Calculated properties

r²SCAN gives SiGe(110) with a V<sub>3</sub>Ge overlayer an areal energy density of the interface of 0.784 J m-2.
r2SCAN+rVV10 with HSE06 band edges gives monolayer CH stacked on monolayer WSe<sub>2</sub> (remark: this method failed a lab check: barrier for holes) a ΔE<sub>v</sub> (WSe<sub>2</sub> relative to CH) of 0.163 eV.
r2SCAN+rVV10 with HSE06 band edges predicts that Cc BiScO<sub>3</sub>(010) covered by Pm-3m BaNbO<sub>3</sub>(110) (remark: this method failed a lab check: a barrier's change between two metals on one substrate) has a Schottky barrier height for electrons of 0.276 eV and a Schottky barrier height for holes of 3.31 eV.
r2SCAN+rVV10 gives a film of P6<sub>3</sub>/mmc Hf(0001) on P6<sub>3</sub>/mmc LiO(0001) a shortest distance across the interface of 1.98 angstrom and an interface dipole Δ of 1.66 eV.
r2SCAN+rVV10 gives a film of I4/mmm In(101) on Pnma LaScO<sub>3</sub>(001) (remark: this method failed a lab check: work of separation) a work of separation of 0.747 J m-2.
r2SCAN+rVV10 gives a film of Fm-3m Cu(100) on R-3 CaSnF<sub>6</sub>(11-20) a shortest distance across the interface of 2.08 angstrom and an interface dipole Δ of 0.809 eV.
r2SCAN+rVV10 with HSE06 band edges predicts that ML MoSe<sub>2</sub> contacted by TaN(110) (remark: this method failed a lab check: a barrier's change between two contacts, against spectra) has a Schottky barrier height for electrons of 0.591 eV and a Schottky barrier height for holes of 1.21 eV.
r2SCAN+rVV10 predicts that Zn<sub>2</sub>Sn<sub>2</sub>Sb<sub>3</sub>N [C2] has a work of adhesion W<sub>ad</sub> on MgO(001) (r2SCAN+rVV10) of 0.29 J m-2, a r2SCAN+rVV10 interface energy with MgO(001) of 1.51 J m-2 and a wetting ratio with the (001) surface of MgO calculated using r2SCAN with rVV10 nonlocal correlation of 0.27.
r2SCAN+rVV10 with HSE06 band edges predicts that monolayer phosphorene stacked on monolayer InSe has a ΔE<sub>c</sub> (phosphorene relative to InSe) of 0.242 eV.
r2SCAN+rVV10 predicts that a film of Fm-3m TaC(100) on Fm-3m LaS(100) has a work of separation of 1.27 J m-2, a shortest distance across the interface of 2.68 angstrom and a contact potential difference Φ(TaC) − Φ(LaS) of 1.67 eV.
r2SCAN+rVV10 with HSE06 band edges predicts that P63/mmc Ti2InN(0001) on P-43m Cu3TaTe4(110) (remark: this method failed a lab check: a barrier's change between two metals on one substrate) has a Schottky barrier height for electrons of 0.590 eV and a Schottky barrier height for holes of 1.04 eV.
r2SCAN+rVV10 gives a film of C2/m Al<sub>2</sub>O<sub>3</sub>(100) on P-42m AgIn<sub>5</sub>Se<sub>8</sub>(001) a work of separation of 0.361 J m-2, a shortest distance across the interface of 2.49 angstrom and an interface dipole Δ of -0.122 eV.